Calculated properties

1. 3C-SiC (F-43m), Pt migration by the interstitial mechanism, path: the lowest for long-range travel, charge +2: HSE06 (remark: a rival form or path lies close; not checked against measurements) lowest principal value of the saddle's elastic dipole less the ground state's orientation average (positive if it expands the crystal) -33.1 eV, middle principal value of the saddle's elastic dipole less the ground state's orientation average (positive if it expands the crystal) 0.2 eV, highest principal value of the saddle's elastic dipole less the ground state's orientation average (positive if it expands the crystal) 12.4 eV
2. SiH2Cl2 adsorbed on Pt(111), with a quarter layer of O in fcc hollows (2×2), coverage 0.94 per nm², intact: r2SCAN+rVV10 (remark: at best metastable, as a reacted form is lower in r2SCAN+rVV10) shortest bond from adsorbate H to surface Pt 1.80 Å, largest change in Si-H bond length on adsorption 0.071 Å, largest change in Si-Cl bond length on adsorption -0.015 Å